{"compound": "Nb2W2Ge3Si5", "space_group": "#25", "system": "Bi substitutional on Ge (site 2 of 3), site fraction 1/6", "method": "rSCAN", "remark": "doubtful: it includes the strain energy of another functional's geometry", "ΔE_sub [eV]": 2.5}
{"compound": "ScTi3As2", "space_group": "I4mm", "system": "neutral As-on-Ti antisite (5-fold site), 30-atom cell, from the pure elements", "method": "GGA-PBEsol", "defect formation energy [eV]": 2.6}
{"compound": "AgCu2Al4", "space_group": "#166", "method": "PET-OMAD-S (machine-learned potential)", "elastic constant C44 [GPa]": 28.46, "νH": 0.342, "aggregate compressional wave velocity VP [km s⁻¹]": 4.976, "transverse elastic wave velocity in the polycrystal [km s⁻¹]": 2.438, "elastic-constant Debye temperature TD [K]": 332.5}
{"compound": "Mo4C3", "space_group": "#160", "method": "r²SCAN", "remark": "doubtful: the average over energy may be far from the value at the Fermi level itself, and can even change the other way", "average DOS within approximately ±0.4 eV of the Fermi level [states/eV per atom]": 0.540}